r2SCAN+rVV10 and r2SCAN gives YAuTe2 (Cm) an electron polaron mass of 0.78 m0.

r2SCAN+U gives AgMo(SO4)2 (No. 12) a per-atom electron population of the occupied O(2p) states of 4.9 and a band center ε_2p − E_VBM of occupied O states of -4.31 eV.

DFT (r2SCAN) gives 197Au Mössbauer spectroscopy of Cu4Au (No. 71) a quadrupole splitting ΔE_Q of Au of 1.47 mm/s, a principal component of the electric field gradient at the gold site of 12.0 ×10²¹ V/m² and a (V_xx − V_yy)/V_zz at the Au site of 0.99.

DFT (r2SCAN) gives LuOs2Al10 (No. 63) a principal component of the electric field gradient at the osmium site of -4.97 ×10²¹ V/m² and a (V_xx − V_yy)/V_zz at the Os site of 0.70.

r2SCAN+rVV10 shifted to the HSE06 gap gives Ag3CuCl8 (No. 12) a linear absorption coefficient (direct transitions, 589 nm) of 29 per μm.

DFT (r2SCAN) gives V2AlSb3 (No. 115) (remark: The state that began with all its spins parallel has lost its moments, and lies 2.7 meV per spin above this order in r2SCAN, which is far less than parallel spins do in the model. So its spins don't follow the model, and none of these values can be relied on) a mean spins by Hirshfeld partitioning (V) of 0.51 μB.

DFT (r2SCAN) gives Gd3Os4Ge13 (No. 223) an Os quadrupolar coupling constant C_Q (absolute value) of 98.0 MHz and a position of the highest-frequency peak in the osmium NQR spectrum of 49.0 MHz.

r2SCAN with HSE06 band edges predicts that Ti replacing Nb (Ti(Nb)) in 1:2 ordered perovskite Ba3MgNb2O9 (at the allowed chemical potentials that minimize its formation energy) has a formation energy with the Fermi level at midgap of -0.16 eV.

DFT (r2SCAN) gives MoIr2Si3 (No. 26) a (V_xx − V_yy)/V_zz at the Mo site of 0.94.

DFT (r2SCAN) gives La5Bi (Cmmm) a principal component of the electric field gradient at the bismuth site of 12.2 ×10²¹ V/m², a (V_xx − V_yy)/V_zz at the Bi site of 0.21, a Bi quadrupolar coupling constant C_Q (absolute value) of 124 MHz and a position of the highest-frequency peak in the bismuth NQR spectrum of 20.6 MHz.

DFT (r2SCAN) predicts that CoPt6Ga (No. 123) has a Ga quadrupolar coupling constant C_Q (absolute value) of 0.437 MHz and a position of the highest-frequency peak in the gallium NQR spectrum of 0.218 MHz.

DFT (r2SCAN) predicts that MoNi2Au (P4/mmm) has a principal component of the electric field gradient at the gold site of 12.6 ×10²¹ V/m², a (V_xx − V_yy)/V_zz at the Au site of 0.00, an Au quadrupolar coupling constant C_Q (absolute value) of 167 MHz and a position of the highest-frequency peak in the gold NQR spectrum of 83.5 MHz.